Calculated properties

Q: What does EAM (force field) give for ordered TaW0.5Mo0.5 (F-43m, cubic) (remark: without LO-TO splitting)?
A: The highest zone-center phonon is 197 cm-1.

Task: estimate the MACE-MPA-0 (machine-learned potential) result for Nb4Li3 (P6/mmm) (remark: without LO-TO splitting).
Answer: highest zone-center phonon 374 cm-1

Q: What does GGA-PBEsol give for A15 Cr3Ir (remark: without LO-TO splitting)?
A: The highest zone-center phonon is 261 cm-1.

Task: estimate the PET-MAD-S 1.6 (machine-learned potential) result for D022 TaPd3 (I4/mmm) (+3.6% uniaxial strain along [100]) (remark: without LO-TO splitting).
Answer: highest zone-center phonon 206 cm-1

Q: What does r²SCAN+D3(BJ) give for SbSeBr (R3m) (remark: without LO-TO splitting)?
A: The highest zone-center phonon is 216 cm-1.

Q: What does GGA-PBEsol give for ZrIrAuIn (F-43m) (remark: without LO-TO splitting)?
A: The highest zone-center phonon is 164 cm-1.

Task: estimate the PET-OMAD-S (machine-learned potential) result for NiCu2Pt (P4/mmm, tetragonal) (remark: without LO-TO splitting).
Answer: highest zone-center phonon 246 cm-1

Task: estimate the HSE result for Nb6IrNi (Pm-3) (remark: without LO-TO splitting).
Answer: highest zone-center phonon 318 cm-1

Task: estimate the MACE-MPA-0 (machine-learned potential) result for HfNb3Zn4 (I4/mmm) (remark: without LO-TO splitting).
Answer: highest zone-center phonon 216 cm-1

Task: estimate the r²SCAN result for Ruddlesden-Popper barium orthostannate (I4/mmm, tetragonal) (+2% uniaxial strain along [110]) (remark: without LO-TO splitting).
Answer: highest zone-center phonon 581 cm-1

Q: What does r²SCAN give for Tl2BaSn2Te4 (C2/m, monoclinic) (+1.5% uniaxial strain along [010]) (remark: without LO-TO splitting)?
A: The highest zone-center phonon is 148 cm-1.

Task: estimate the PET-OMat-S (machine-learned potential) result for BaCuSn (P4/nmm, tetragonal) (remark: without LO-TO splitting).
Answer: highest zone-center phonon 147 cm-1